{"formula": "amorphous oxide with a metal composition of In:Ga:Zn = 3:1:2", "case": "O atom (bonded to 4 In; 3.16 Å from the defect) at an O vacancy holding two H (charge 0; as two H on metals; the missing O was bonded to 2 In, 1 Ga and 1 Zn; nearest metals In at 2.0 Å, In at 2.2 Å, Ga at 2.3 Å, Zn at 2.8 Å and Ga at 3.3 Å)", "xc": "r2SCAN", "remark": "such values missed their lab check; a learned potential made the glass; includes a lasting rearrangement of the glass", "¹⁷O quadrupolar coupling constant C_Q [MHz]": 1.10, "asymmetry η_Q of the quadrupole coupling tensor": 0.77}
{"formula": "amorphous gallium-zinc oxide (1:1 Ga:Zn)", "case": "O atom (bonded to 1 Ga and 3 Zn at 1.85 to 2.38 Å), defect-free, melt-quenched sample 8", "xc": "HSE06 on r2SCAN geometries", "remark": "such values missed their lab check; a learned potential made the glass; the sign means little, as η is near 1", "¹⁷O quadrupolar coupling constant C_Q [MHz]": 2.36}
{"formula": "amorphous indium-gallium oxide (2:1 In:Ga)", "case": "O atom (bonded to 4 In; to 4 In and 1 Ga without the defect; 2.70 Å from the defect) at an O vacancy holding one H (charge +1; as H on metal; the missing O was bonded to 1 In and 2 Ga; nearest metals Ga at 1.9 Å, Ga at 2.5 Å, In at 2.6 Å, In at 2.9 Å and Ga at 3.6 Å)", "xc": "LAK on r2SCAN geometries", "remark": "such values missed their lab check; a learned potential made the glass", "¹⁷O quadrupolar coupling constant C_Q [MHz]": 2.09}
{"formula": "amorphous oxide with a metal composition of In:Ga:Zn = 2:3:1", "case": "O atom (bonded to 1 In and 2 Ga; 3.92 Å from the defect) at interstitial H (charge -1; as H on metal; nearest metals In at 1.9 Å, In at 1.9 Å, In at 2.8 Å, Ga at 3.0 Å and Ga at 3.1 Å)", "xc": "HSE06 on r2SCAN geometries", "remark": "such values missed their lab check; a learned potential made the glass; usually not the lowest form at this charge; includes a lasting rearrangement of the glass", "¹⁷O quadrupolar coupling constant C_Q [MHz]": 5.81}
{"formula": "amorphous gallium-zinc oxide (1:2 Ga:Zn)", "case": "O atom (bonded to 1 Ga and 2 Zn; 3.65 Å from the defect) at an O vacancy holding one H (charge +1; as H on metal; the missing O was bonded to 1 Ga and 2 Zn; nearest metals Ga at 1.8 Å, Zn at 1.9 Å, Zn at 2.6 Å, Zn at 3.4 Å and Ga at 3.4 Å)", "xc": "r2SCAN", "remark": "such values missed their lab check; a learned potential made the glass", "¹⁷O quadrupolar coupling constant C_Q [MHz]": 5.12, "asymmetry η_Q of the quadrupole coupling tensor": 0.42}
{"formula": "amorphous indium-zinc oxide (1:5 In:Zn)", "case": "O atom (bonded to 1 In and 3 Zn; 3.33 Å from the defect) at interstitial H (charge -1; as H on metal; nearest metals Zn at 1.7 Å, Zn at 1.7 Å, Zn at 2.9 Å, Zn at 3.1 Å and Zn at 3.2 Å)", "xc": "HSE06 on r2SCAN geometries", "remark": "such values missed their lab check; a learned potential made the glass; usually not the lowest form at this charge", "¹⁷O quadrupolar coupling constant C_Q [MHz]": 4.70}
{"formula": "amorphous indium-zinc oxide (1:1 In:Zn)", "case": "O atom (bonded to 2 In and 2 Zn; 2.57 Å from the defect) at interstitial H (charge -1; as H on metal; nearest metals In at 1.9 Å, In at 2.0 Å, In at 2.6 Å, In at 3.2 Å and In at 3.5 Å)", "xc": "LAK on r2SCAN geometries", "remark": "such values missed their lab check; a learned potential made the glass; usually not the lowest form at this charge", "¹⁷O quadrupolar coupling constant C_Q [MHz]": 2.70}
{"formula": "amorphous indium-zinc oxide (2:1 In:Zn)", "case": "O atom (bonded to 2 In and 2 Zn; 3.49 Å from the defect) at an O vacancy (charge +2; the missing O was bonded to 2 In and 2 Zn; nearest metals Zn at 2.1 Å, In at 2.4 Å, Zn at 2.5 Å, In at 2.7 Å and In at 3.2 Å)", "xc": "HSE06 on r2SCAN geometries", "remark": "such values missed their lab check; a learned potential made the glass", "¹⁷O quadrupolar coupling constant C_Q [MHz]": 3.26}
{"formula": "Ga2O3 in the amorphous state", "case": "O atom (bonded to 3 Ga; 3.30 Å from the defect) at an O vacancy (charge 0; the missing O was bonded to 3 Ga; nearest metals Ga at 1.4 Å, Ga at 1.7 Å, Ga at 2.5 Å, Ga at 3.3 Å and Ga at 3.4 Å)", "xc": "HSE06 on r2SCAN geometries", "remark": "such values missed their lab check; a learned potential made the glass", "¹⁷O quadrupolar coupling constant C_Q [MHz]": 7.02}
{"formula": "amorphous oxide with a metal composition of In:Ga:Zn = 2:1:3", "case": "O atom (bonded to 2 In and 2 Zn; 3.74 Å from the defect) at an O vacancy with one H 2.2 Å away (charge -1; as H on metal; the missing O was bonded to 1 Ga and 2 Zn; the metals nearest to the vacant site are In at 1.6 Å, In at 1.8 Å, Ga at 2.5 Å, Zn at 2.6 Å and Zn at 3.2 Å)", "xc": "HSE06 on r2SCAN geometries", "remark": "such values missed their lab check; a learned potential made the glass; the structure isn't a minimum in HSE06; metals trap two of the electrons, and in HSE06 such forms are almost never as stable as charge +1; includes a lasting rearrangement of the glass", "¹⁷O quadrupolar coupling constant C_Q [MHz]": 3.87}
{"formula": "amorphous oxide with a metal composition of In:Ga:Zn = 2:1:1", "case": "O atom (bonded to 2 In and 1 Zn; 3.44 Å from the defect) at an O vacancy with one H 3.4 Å away (charge -1; as H on metal; the missing O was bonded to 3 In and 1 Zn; the metals nearest to the vacant site are Ga at 1.6 Å, In at 1.7 Å, In at 2.4 Å, Zn at 3.0 Å and In at 3.6 Å)", "xc": "LAK on r2SCAN geometries", "remark": "such values missed their lab check; a learned potential made the glass; metals trap two of the electrons, and in HSE06 such forms are almost never as stable as charge +1", "¹⁷O quadrupolar coupling constant C_Q [MHz]": 3.80}
{"formula": "amorphous gallium-zinc oxide (2:1 Ga:Zn)", "case": "O atom (bonded to 3 Ga at 1.84 to 1.91 Å), defect-free, melt-quenched sample 3", "xc": "r2SCAN", "remark": "such values missed their lab check; a learned potential made the glass", "¹⁷O quadrupolar coupling constant C_Q [MHz]": 4.84, "asymmetry η_Q of the quadrupole coupling tensor": 0.69}
{"formula": "non-crystalline InGaZnO4 formed by cooling at 3 kelvin per picosecond", "case": "O atom (bonded to 2 In and 2 Ga at 1.88 to 2.35 Å), defect-free, melt-quenched sample 6", "xc": "HSE06 on r2SCAN geometries", "remark": "such values missed their lab check; a learned potential made the glass", "¹⁷O quadrupolar coupling constant C_Q [MHz]": 2.67}
{"formula": "amorphous indium-gallium oxide (1:2 In:Ga)", "case": "O atom (of a hydroxyl; neighbours Ga at 1.94 Å (which has 4 O), In at 2.13 Å (6 O); H at 0.984 Å; 0.98 Å from the defect) at interstitial H (charge -1; as a hydroxyl; nearest metals Ga at 2.5 Å, In at 2.6 Å, Ga at 2.8 Å, In at 2.9 Å and Ga at 2.9 Å)", "xc": "HSE06 on r2SCAN geometries", "remark": "such values missed their lab check; a learned potential made the glass; metals trap two of the electrons, and in HSE06 such forms are almost never as stable as charge +1; includes a lasting rearrangement of the glass", "¹⁷O quadrupolar coupling constant C_Q [MHz]": 7.10, "asymmetry η_Q of the quadrupole coupling tensor": 0.52}
{"formula": "amorphous gallium-zinc oxide (1:5 Ga:Zn)", "case": "O atom (bonded to 1 Ga and 3 Zn at 1.95 to 2.03 Å), defect-free, melt-quenched sample 3", "xc": "r2SCAN", "remark": "such values missed their lab check; a learned potential made the glass", "¹⁷O quadrupolar coupling constant C_Q [MHz]": 2.01, "asymmetry η_Q of the quadrupole coupling tensor": 0.63}
{"formula": "amorphous oxide with a metal composition of In:Ga:Zn = 4:1:1", "case": "O atom (bonded to 4 In; 3.70 Å from the defect) at an O vacancy (charge 0; the missing O was bonded to 4 In; nearest metals In at 1.9 Å, In at 2.2 Å, In at 2.3 Å, In at 2.7 Å and In at 3.9 Å)", "xc": "LAK on r2SCAN geometries", "remark": "such values missed their lab check; a learned potential made the glass; the sign means little, as η is near 1", "¹⁷O quadrupolar coupling constant C_Q [MHz]": -1.51}
{"formula": "amorphous oxide with a metal composition of In:Ga:Zn = 3:2:1", "case": "O atom (bonded to 3 In; 3.96 Å from the defect) at interstitial H (charge -1; as H on metal; nearest metals Ga at 1.5 Å, In at 2.3 Å, Ga at 3.4 Å, Ga at 3.7 Å and Zn at 3.8 Å)", "xc": "LAK on r2SCAN geometries", "remark": "such values missed their lab check; a learned potential made the glass; usually not the lowest form at this charge; includes a lasting rearrangement of the glass", "¹⁷O quadrupolar coupling constant C_Q [MHz]": 5.86}
{"formula": "amorphous In-Zn oxide (In:Zn = 1:3)", "case": "O atom (bonded to 4 Zn; 3.48 Å from the defect) at interstitial H (charge +1; as a hydroxyl; nearest metals Zn at 2.2 Å, Zn at 2.5 Å, In at 2.7 Å, In at 2.8 Å and Zn at 2.8 Å)", "xc": "LAK on r2SCAN geometries", "remark": "such values missed their lab check; a learned potential made the glass", "¹⁷O quadrupolar coupling constant C_Q [MHz]": 1.27}
{"formula": "amorphous indium-zinc oxide (1:2 In:Zn)", "case": "O atom (bonded to 2 In and 2 Zn at 2.00 to 2.20 Å), defect-free, melt-quenched sample 7", "xc": "r2SCAN", "remark": "such values missed their lab check; a learned potential made the glass", "¹⁷O quadrupolar coupling constant C_Q [MHz]": -2.75, "asymmetry η_Q of the quadrupole coupling tensor": 0.79}
{"formula": "amorphous oxide with a metal composition of In:Ga:Zn = 1:3:6", "case": "O atom (bonded to 2 Ga and 1 Zn; 1.85 Å from the defect) at an O vacancy (charge +2; the missing O was bonded to 2 Ga and 1 Zn; nearest metals Ga at 1.6 Å, Ga at 2.0 Å, Zn at 2.4 Å, Ga at 3.3 Å and Zn at 3.3 Å)", "xc": "LAK on r2SCAN geometries", "remark": "such values missed their lab check; a learned potential made the glass; includes a lasting rearrangement of the glass", "¹⁷O quadrupolar coupling constant C_Q [MHz]": -4.28}
{"formula": "amorphous indium-gallium oxide (1:5 In:Ga)", "case": "O atom (bonded to 1 In and 2 Ga; 3.91 Å from the defect) at interstitial H (charge +1; as a hydroxyl; nearest metals Ga at 2.4 Å, Ga at 2.6 Å, Ga at 2.7 Å, In at 2.8 Å and In at 2.9 Å)", "xc": "r2SCAN", "remark": "such values missed their lab check; a learned potential made the glass", "¹⁷O quadrupolar coupling constant C_Q [MHz]": 3.95, "asymmetry η_Q of the quadrupole coupling tensor": 0.29}
{"formula": "amorphous indium-gallium oxide (1:1 In:Ga)", "case": "O atom (bonded to 1 In and 2 Ga; 3.51 Å from the defect) at an O vacancy (charge +2; the missing O was bonded to 2 In and 2 Ga; nearest metals Ga at 2.0 Å, Ga at 2.1 Å, In at 2.4 Å, In at 2.5 Å and Ga at 3.2 Å)", "xc": "LAK on r2SCAN geometries", "remark": "such values missed their lab check; a learned potential made the glass", "¹⁷O quadrupolar coupling constant C_Q [MHz]": 3.81}
{"formula": "amorphous indium-zinc oxide (5:1 In:Zn)", "case": "O atom (bonded to 2 In and 1 Zn at 1.95 to 2.09 Å), defect-free, melt-quenched sample 5", "xc": "HSE06 on r2SCAN geometries", "remark": "such values missed their lab check; a learned potential made the glass", "¹⁷O quadrupolar coupling constant C_Q [MHz]": 4.67}
{"formula": "amorphous indium-gallium oxide (3:1 In:Ga)", "case": "O atom (bonded to 3 In; 3.77 Å from the defect) at an O vacancy (charge 0; the missing O was bonded to 3 In and 1 Ga; nearest metals In at 1.7 Å, In at 2.0 Å, Ga at 2.4 Å, In at 2.7 Å and In at 3.6 Å)", "xc": "HSE06 on r2SCAN geometries", "remark": "such values missed their lab check; a learned potential made the glass", "¹⁷O quadrupolar coupling constant C_Q [MHz]": 4.81}
{"formula": "amorphous oxide with a metal composition of In:Ga:Zn = 3:1:1", "case": "O atom (bonded to 2 In and 1 Ga; 3.48 Å from the defect) at interstitial H (charge -1; as a hydroxyl; nearest metals Ga at 2.4 Å, In at 2.5 Å, In at 2.6 Å, Ga at 2.9 Å and In at 3.1 Å)", "xc": "LAK on r2SCAN geometries", "remark": "such values missed their lab check; a learned potential made the glass; it may ionize in a larger cell; metals trap two of the electrons, and in HSE06 such forms are almost never as stable as charge +1; includes a lasting rearrangement of the glass", "¹⁷O quadrupolar coupling constant C_Q [MHz]": 4.75}
{"formula": "amorphous oxide with a metal composition of In:Ga:Zn = 5:1:6", "case": "O atom (bonded to 2 In and 2 Ga; 2.78 Å from the defect) at interstitial H (charge -1; as H on metal; nearest metals Zn at 1.6 Å, In at 2.6 Å, Zn at 2.7 Å, Ga at 3.1 Å and Zn at 3.1 Å)", "xc": "r2SCAN", "remark": "such values missed their lab check; a learned potential made the glass; usually not the lowest form at this charge; includes a lasting rearrangement of the glass", "¹⁷O quadrupolar coupling constant C_Q [MHz]": 3.47, "asymmetry η_Q of the quadrupole coupling tensor": 0.51}
{"formula": "amorphous oxide with a metal composition of In:Ga:Zn = 1:2:1", "case": "O atom (bonded to 1 In and 2 Ga at 1.84 to 2.18 Å), defect-free, melt-quenched sample 7", "xc": "r2SCAN", "remark": "such values missed their lab check; a learned potential made the glass", "¹⁷O quadrupolar coupling constant C_Q [MHz]": 4.77, "asymmetry η_Q of the quadrupole coupling tensor": 0.82}
{"formula": "amorphous In-Ga-Zn oxide (In:Ga:Zn = 2:1:2)", "case": "O atom (bonded to 2 In and 1 Ga; 3.70 Å from the defect) at an O vacancy holding one H (charge +1; as H on metal; the missing O was bonded to 1 In, 1 Ga and 1 Zn; nearest metals Ga at 1.7 Å, In at 2.3 Å, Zn at 2.4 Å, In at 3.3 Å and Zn at 3.3 Å)", "xc": "HSE06 on r2SCAN geometries", "remark": "such values missed their lab check; a learned potential made the glass", "¹⁷O quadrupolar coupling constant C_Q [MHz]": 5.33}
{"formula": "amorphous oxide with a metal composition of In:Ga:Zn = 1:1:4", "case": "O atom (bonded to 2 In, 1 Ga and 1 Zn at 1.84 to 2.17 Å), defect-free, melt-quenched sample 6", "xc": "HSE06 on r2SCAN geometries", "remark": "such values missed their lab check; a learned potential made the glass", "¹⁷O quadrupolar coupling constant C_Q [MHz]": -2.27}